Computed values

GGA-PBEsol gives a (001) thin film of CoNi2Al2 (around 7 Å in thickness, indices relative to the ordered structure's axes) a WF of 4.87 eV.

MS-PBEl predicts that a neutral ruthenium vacancy (V_Ru) in Nb3Ru in No. 123 (32-atom supercell, Ru-rich conditions) (remark: doubtful: it includes the strain energy of another functional's geometry) has a formation enthalpy of 3.64 eV.

optPBE-vdW predicts that a neutral oxygen vacancy (V_O) (site 3 of 3) in La3InO3 in No. 12 (28-atom supercell) (remark: doubtful) has an electronic density of states near the Fermi level (within about 0.4 eV) of 0.370 states/eV per atom.

GGA-PBEsol gives the (110) ScPtNiSn surface in No. 216 (film 9.0 angstroms in thickness) an electronic density of states near the Fermi level (within about 0.2 eV) of 0.679 states/eV per atom.

MACE-MPA-0+D3(BJ) (machine-learned potential) predicts that RbScTe2 in No. 194 has an arithmetic mean of the Voigt and Reuss shear moduli of 20.26 GPa, a Young's modulus (Voigt–Reuss–Hill average) of 50.50 GPa, an elastic stiffness coefficient c11 of 57.07 GPa, an elastic stiffness coefficient c12 of 19.79 GPa, an elastic stiffness coefficient c13 of 20.21 GPa and an elastic stiffness coefficient c33 of 64.61 GPa.

r²SCAN predicts that antimony substituting for arsenic (Sb_As) in In6N2P3As in No. 8 (sublattice concentration 1/4) has an a-axis length of 6.878 Å, a b-axis length of 12.00 Å, a c of 6.905 Å, a ⟨d⟩ from the doped site to its 4 NNs of 2.791 Å and a volume change per atom of 0.816 %.

MACE-MPA-0 (machine-learned potential) gives the (010) VMoO5 surface in No. 8 (film 5.6 angstroms in thickness) an E_surf of 0.46 J m-2.

r²SCAN predicts that fluorine substituting for oxygen (F_O) (site 3 of 3) in Rb2LiAsO4 in No. 36 (sublattice concentration 1/24) (remark: doubtful: the cell isn't fully relaxed) has a net μ_spin per cell of 1 μB and a max. atomic spin moment ms of 0.200 μB.

optPBE-vdW predicts that the (010) RbInP surface in No. 12 (film 10.4 angstroms in thickness) has a valence band maximum below the vacuum level of 2.88 eV.

MACE-MPA-0 (machine-learned potential) predicts that the (11-20) surface of NaBeP in P-6m2 (9.1 Å film) has an E_surf of 1.03 J m-2.

LDA predicts that a neutral indium vacancy (V_In) in In3Al3PAs5 in No. 146 (24-atom cell, chemical potentials of the pure elements) (remark: doubtful: it includes the strain energy of another functional's geometry) has a formation enthalpy of 3.75 eV.

GGA-PBEsol gives the (10-10) C14 NbCr2 surface (film 8.4 angstroms in thickness) a WF of 4.24 eV.

v2-sregTM gives tin substituting for molybdenum (Sn_Mo) in ZrNbMoN3 in No. 164 (sublattice concentration 1/8) an electronic density of states near the Fermi level (within about 0.4 eV) of 0.395 states/eV per atom.

GGA-PBEsol gives neutral interstitial hydrogen (H_i) in PdAu12Ag3 in No. 123 (32-atom supercell) an electronic density of states near the Fermi level (within about 0.4 eV) of 0.308 states/eV per atom.

r²SCAN gives Na substituting for Ca (11-fold site) in Ca2Pd3Sn2 in R3m (12.5% Na) an a-axis length of 4.728 Å, a c of 22.93 Å, a ⟨d⟩ from the doped site to its 11 NNs of 3.134 Å and a volume change per atom of -0.999 %.

GGA-PBEsol gives Si substituting for B (site 2 of 2) in HgB4O7 in Pmn21 (1 in 16) a substitutional energy of 0.19 eV.

LC-ωPBE gives Cs4Au2AsBi in No. 38 a computed largest Eg near the Fermi energy of 5.992 eV and a computed E_gap (HOMO-LUMO) of 5.992 eV.

SCAN+rVV10 predicts that the (100) KNaCdSnS4 surface in No. 82 (film 7.0 angstroms in thickness) has a CBM depth below vacuum of 3.71 eV.

r²SCAN gives Ti2NbC in C2/m an a-axis length of 5.128 Å, a b-axis length of 3.058 Å, a c of 7.512 Å, a ρ_calc of 5.829 g/cm³, an average nearest-neighbor distance of 2.286 Å and a β (conventional cell) of 103.9 °.

PET-OMAD-S (machine-learned potential) gives Mg2Ga in P-62m a heat of formation of -0.15 eV atom⁻¹. Experimentally, Mg2Ga (P-62c) has a formation enthalpy of -27.2 kJ/mol (derived from measured fusion and liquid mixing enthalpies, fusion and mixing calorimetry).

PBEsol+D3 predicts that the (100) In4AlP2Sb3 surface in No. 5 (film 19.5 angstroms in thickness) has a valence band maximum below the vacuum level of 4.18 eV.

SOGGA predicts that ZrTi3CrC5 in No. 160 has an electronic density of states near the Fermi level (within about 0.4 eV) of 0.379 states/eV per atom.

HSE gives Cd5ZnSe6 in No. 1 a computed largest Eg near the Fermi energy of 1.641 eV and a computed E_gap (HOMO-LUMO) of 1.641 eV.

r²SCAN+rVV10 predicts that chlorine substituting for oxygen (Cl_O) (5-fold site) in YVO3 in No. 62 (sublattice concentration 1/24) has a net μ_spin per cell of 17 μB and a max. atomic spin moment ms of 1.851 μB.